Computed values

When Ti2O3 (trigonal, R-3c) is measured, the formation enthalpy is -1521 kJ/mol (298 K). Ti2O3 [P-4m2] was studied in GGA-PBEsol, where its formation energy equals -3.00 eV per atom.
PbBi2S4 [R-3m] was studied in r²SCAN, where its formation energy equals -0.48 eV per atom.